When a (010)-oriented surface of TiMo8 intermetallic [C2/m, No. 12] (8.8 Å thick) is calculated with HSE (remark: doubtful: it includes the strain energy of another functional's geometry), the surface energy is 3.18 J/m2.
We ran HSE on a (0001)-oriented surface of gold [R-3m, No. 166] (14.3 Å thick) (remark: doubtful: it includes the strain energy of another functional's geometry) and found that its surface energy is 0.79 J/m2. Experimentally, Au (fcc, Fm-3m) has a mean surface energy of 1.4 J/m² (solid surface tension).
When the (100) surface of Nb8Au [I4/mmm] (14.5 Å film) is calculated with r2SCAN+SOC (remark: doubtful: it includes the strain energy of another functional's geometry), the surface energy is 2.93 J/m2.
When a (110)-oriented surface of CrTaC2 (chromium tantalum carbide) [P4/mmm, No. 123] (8.6 Å thick) is calculated with r²SCAN (remark: doubtful: it includes the strain energy of another functional's geometry), the surface energy is 1.84 J/m2.